| Formula | System | Functional | Remark | Result |
|---|---|---|---|---|
| substrate-free Hf0.5Zr0.5O2 film 6 cation layers thick, cut parallel to the (001) plane of the antipolar Pbca crystal | cations ordered in alternating Hf and Zr planes, 2 HF added to each face of the 53 Å² surface cell, Miller indices for a 10.0 × 5.2 × 5.1 Å cell | one-shot HSE06 on r²SCAN+rVV10 orbitals and geometries | not checked against measurements | surface energy (mean of both faces, relative to the crystal and free HF at 0 K) 0.09 J m⁻²; ΔE vs. bulk m-phase (P21/c) and free HF at 0 K 78.6 meV per cation; ΔE_bulk of the parent phase relative to the m-phase (P21/c) 55.1 meV per cation |
| free-standing (011) slab of nonpolar orthorhombic (Pbcn) HfO2 with 8 cation layers | indexed with a = 4.9 Å, b = 5.7 Å, c = 5.2 Å, coverage of 2 H2O per 38 Å² on each surface | r²SCAN on r²SCAN+rVV10 geometries | the same calculation in r2SCAN+rVV10 missed its lab check | surface energy (mean of both faces, relative to the crystal and free H2O at 0 K) 0.38 J m⁻²; ΔE_ads per H2O vs. the bare slab (exothermic if negative) -1.742 eV |